Calculated properties

| compound | case | method | remark | computed mean energy of the lowest majority-spin Mo d level in the gap (above the valence band edge) [eV] | computed bottom of the lowest majority-spin Mo d level in the gap (above the valence band edge) [eV] | computed top of the lowest majority-spin Mo d level in the gap (above the valence band edge) [eV] | filling of the lowest majority-spin Mo d level in the gap [%] | share on Mo of the lowest majority-spin Mo d level in the gap [%] |
|---|---|---|---|---|---|---|---|---|
| Mo-substituted beta-Ga₂O₃ (C2/m, Ga-site fraction 1.67%, dopant concentration 6.3×10²⁰ cm⁻³) | neutral impurity under periodic boundary conditions, site surrounded by 6 O, cell held at the undoped r2SCAN lattice, without spin-orbit coupling | TASK on r2SCAN geometries | not checked against measurements | 2.46 | 2.46 | 2.46 | 100 | 82 |
| P42/mnm phase of SnO₂ in which molybdenum substitutes for 2.08% of the tin atoms (5.7×10²⁰ dopants per cm³) | neutral dopants arranged periodically, fixed undoped r2SCAN cell, without spin-orbit interaction | LAK on r2SCAN geometries | not checked against measurements | 1.25 | 1.25 | 1.26 | 100 | 76 |